DFT results

| Crystal | Case | Method | Remark | Result |
|---|---|---|---|---|
| gas-phase reaction HN(CH3)2 + SiCl(OSiH3)3 → HCl + Si(OSiH3)3(N(CH3)2) | second reactant: a molecular model of a chloride; surface modeled: silica | ωB97M-V//ωB97X-D3(BJ) | not checked against measurements | transition-state enthalpy at 298 K (relative to the separated reactants, singlet path, step 1 of 2) -1.6 kJ/mol |
| homogeneous gas reaction in which RhCl(PF3)2 and Al(CH3)3 swap ligands to yield Rh(CH3)(PF3)2 and Al(CH3)2Cl | - | PBE0-D3(BJ)//ωB97X-D3(BJ) | not checked against measurements | transition-state enthalpy at 298 K (relative to the separated reactants, singlet path, step 1 of 2) -138.4 kJ/mol |
| gas-phase silylation Ir(acac)(CO)2 + SiHCl3 → Ir(SiCl3)(CO)2 + Hacac | Hacac: acetylacetone (enol), acac: acetylacetonate | ωB97M-V//ωB97X-D3(BJ) | not checked against measurements | transition-state enthalpy at 298 K (relative to the separated reactants, singlet path, step 2 of 2) 74.3 kJ/mol |
| gas-phase ligand exchange Ni(CH2CHCH2)Cp + AlCl3 → Ni(CH2CHCH2)Cl + AlCpCl2 | - | ωB97M-V//ωB97X-D3(BJ) | not checked against measurements | transition-state enthalpy at 298 K (relative to the separated reactants, singlet path, step 1 of 2) -36.2 kJ/mol |
| gas-phase ligand exchange CoCp2 + AlH3 → CoHCp + AlH2Cp | - | r2SCAN-D4//ωB97X-D3(BJ) | not checked against measurements; one step's saddle wasn't found in DFT | transition-state enthalpy at 298 K (relative to the separated reactants, doublet path, step 1 of 2) 18.3 kJ/mol |
| vapor-phase BH<sub>3</sub> addition to WOF<sub>4</sub> producing WH(BH<sub>2</sub>O)F<sub>4</sub> | - | ωB97M-V//ωB97X-D3(BJ) | not checked against measurements | transition-state enthalpy at 298 K (relative to the separated reactants, singlet path, step 2 of 2) -5.7 kJ/mol |
| vapor-phase conversion of BCl<sub>3</sub> and AlI<sub>3</sub> into BCl<sub>2</sub>I and AlClI<sub>2</sub> by exchange of ligands | - | PW6B95-D3(BJ)//ωB97X-D3(BJ) | not checked against measurements | transition-state enthalpy at 298 K (relative to the separated reactants, singlet path, step 1 of 2) -17.3 kJ/mol |
| gas-phase reaction MoO<sub>2</sub>I<sub>2</sub> + N<sub>2</sub>H<sub>4</sub> → MoO<sub>2</sub>(NH<sub>2</sub>NH)I + HI | - | PBE0-D3(BJ)//ωB97X-D3(BJ) | the same calculation in ωB97M-V missed its lab check on activation energies | transition-state enthalpy at 298 K (relative to the separated reactants, singlet path, step 1 of 2) -12.9 kJ/mol |
| the gas-phase reaction HCl + Si(NH2)4 → NH3 + SiCl(NH2)3 | second reactant: a molecular model of an amino group; surface modeled: silicon nitride | CCSD(T)//ωB97X-D3(BJ) | not checked against measurements | transition-state enthalpy at 298 K (relative to the separated reactants, singlet path, step 1 of 2) -33.6 kJ/mol |
| homogeneous gas reaction NiCl<sub>2</sub> + CH<sub>3</sub> → NiCl + CH<sub>3</sub>Cl (abstraction route) | - | PW6B95-D3(BJ)//ωB97X-D3(BJ) | the same calculation in ωB97M-V missed its lab check on activation energies | transition-state enthalpy at 298 K (relative to the separated reactants, doublet path, step 1 of 2) -40.7 kJ/mol |
| gas-phase oxidative addition of SiH<sub>2</sub>Cl<sub>2</sub> to Pt(CH<sub>3</sub>)<sub>2</sub> to form Pt(SiH<sub>2</sub>Cl)(CH<sub>3</sub>)<sub>2</sub>Cl | - | r2SCAN-D4//ωB97X-D3(BJ) | the same calculation in ωB97M-V missed its lab check on activation energies | transition-state enthalpy at 298 K (relative to the separated reactants, singlet path, step 2 of 2) -70.5 kJ/mol |
| gas-phase ligand exchange Rh(acac)3 + BH3 → RhH(acac)2 + BH2OC(CH3)(CHC(CH3)(O)) | acac: acetylacetonate | ωB97M-V//ωB97X-D3(BJ) | not checked against measurements | transition-state enthalpy at 298 K (relative to the separated reactants, singlet path, step 1 of 2) 3.3 kJ/mol |
| vapor-phase BH<sub>3</sub> addition to MoOF<sub>4</sub> producing MoH(BH<sub>2</sub>O)F<sub>4</sub> | - | r2SCAN-D4//ωB97X-D3(BJ) | not checked against measurements | transition-state enthalpy at 298 K (relative to the separated reactants, singlet path, step 1 of 2) -4.7 kJ/mol |
| gas-phase silylation Ir(EtCp)(cod) + SiH4 → Ir(SiH3)(cod) + EtCpH | EtCpH: 1-ethylcyclopentadiene, cod: 1,5-cyclooctadiene | PBE0-D3(BJ)//ωB97X-D3(BJ) | not checked against measurements | transition-state enthalpy at 298 K (relative to the separated reactants, singlet path, step 2 of 2) 105.2 kJ/mol |
| gas-phase ligand exchange Ni(CH2CHCH2)Cp + AlH3 → NiH(CH2CHCH2) + AlH2Cp | - | PW6B95-D3(BJ)//ωB97X-D3(BJ) | not checked against measurements | transition-state enthalpy at 298 K (relative to the separated reactants, singlet path, step 1 of 2) -14.6 kJ/mol |
| silylation channel of the gas-phase PtCl2(CO)2 + SiH2Cl2 reaction leading to Pt(SiHCl2)Cl(CO)2 + HCl | - | ωB97M-V//ωB97X-D3(BJ) | not checked against measurements; a lower saddle may exist | transition-state enthalpy at 298 K (relative to the separated reactants, singlet path, step 1 of 2) 114.9 kJ/mol |
| vapor-phase BH<sub>3</sub> addition to MoOCl<sub>4</sub> producing MoH(BH<sub>2</sub>O)Cl<sub>4</sub> | - | PBE0-D3(BJ)//ωB97X-D3(BJ) | not checked against measurements; one step's saddle wasn't found in DFT | transition-state enthalpy at 298 K (relative to the separated reactants, singlet path, step 1 of 2) -1.0 kJ/mol |
| gas-phase insertion MoH2Cp2 + SiF2 → MoH(SiHF2)Cp2 | - | ωB97M-V//ωB97X-D3(BJ) | this method missed its lab check on activation energies; part of the path wasn't followed, so the barrier may be higher | transition-state enthalpy at 298 K (relative to the separated reactants, singlet path) 30.8 kJ/mol |
| gas-phase ligand exchange Ir(acac)(CO)2 + AlCl3 → IrCl(CO)2 + Al(acac)Cl2 | acac: acetylacetonate | ωB97M-V//ωB97X-D3(BJ) | not checked against measurements | transition-state enthalpy at 298 K (relative to the separated reactants, singlet path, step 1 of 2) -90.7 kJ/mol |
| homogeneous gas reaction in which Mo(CO)5 oxidatively adds HI to afford MoHI(CO)5 | - | r2SCAN-D4//ωB97X-D3(BJ) | the same calculation in ωB97M-V missed its lab check on activation energies; part of the path wasn't followed, so the barrier may be higher; one step's saddle wasn't found in DFT | transition-state enthalpy at 298 K (relative to the separated reactants, singlet path, step 2 of 2) -67.7 kJ/mol |
| gas-phase oxidative addition of H<sub>2</sub> to Ni(CO)<sub>3</sub> to form NiH<sub>2</sub>(CO)<sub>3</sub> | - | CCSD(T)//ωB97X-D3(BJ) | the same calculation in ωB97M-V missed its lab check on activation energies; a large T1 diagnostic; its basis overbinds saddles with such heavy atoms, so the barrier is probably too low | transition-state enthalpy at 298 K (relative to the separated reactants, singlet path, step 2 of 2) 134.7 kJ/mol |
| silylation channel of the gas-phase RhCl(PF3)2 + SiH2Cl2 reaction leading to Rh(SiHCl2)(PF3)2 + HCl | - | PBE0-D3(BJ)//ωB97X-D3(BJ) | not checked against measurements | transition-state enthalpy at 298 K (relative to the separated reactants, singlet path, step 1 of 2) -90.8 kJ/mol |
| gas-phase reaction CoCp(CO)2 + Si(CH3)(OSiH3)3 → Co(CH3)(CO)2 + Si(OSiH3)3(cyclo[CHCHCHCHCH]) | second reactant: a molecular model of a methyl; surface modeled: a low-k organosilicate | ωB97M-V//ωB97X-D3(BJ) | not checked against measurements | transition-state enthalpy at 298 K (relative to the separated reactants, singlet path, step 1 of 2) 214.3 kJ/mol |
| the gas-phase ligand exchange RhCl(CO)2 + BH3 → RhH(CO)2 + BH2Cl | - | PW6B95-D3(BJ)//ωB97X-D3(BJ) | not checked against measurements | transition-state enthalpy at 298 K (relative to the separated reactants, singlet path, step 2 of 2) -132.3 kJ/mol |